Calculated properties

Q: What does r²SCAN+rVV10 give for the NbOI₂-type TaOBrI monolayer with Br-bridged metal dimers (Br and I alternating on the bridges) (relaxed from a polar start) (remark: not checked against measurements; it has no polar well)?
A: The Ta-O distance (Ta with 6 neighbors) is 1.93 Å, the Ta-Br distance (Ta with 6 neighbors) is 2.59 Å and the Ta-I distance (Ta with 6 neighbors) is 2.87 Å.

Task: estimate the B3LYP-D4/C-PCM result for the first intermediate in the aqueous cleavage of the Ta-O bond of TaO(OH)₂-OTaO(OH)₂ (a cluster model of Ta₂O₅) by F⁻ (4 further explicit waters, etchant at 1 mol/L, a path on which the metal first binds the new group; at this point: with the bond whole and a new group other than water on the metal).
Answer: Ta-O distance (bond to the leaving group) 1.877 Å, Ta-F distance (new bond) 1.999 Å and angle between the new bond and the bond to the leaving group 166 degrees